Simulation summary

He migration by the interstitial mechanism in In2O3 (Ia-3) (bixbyite, charge 0) was studied in r²SCAN, where its migration barrier for 3D percolation equals 0.96 eV.
Within HSE06, P migration by the interstitial mechanism in BN (P63/mmc) (hexagonal, charge +1, unpaired electrons: 2) is found to have a migration energy for two-dimensional diffusion in the (0 0 1) plane of 0.10 eV.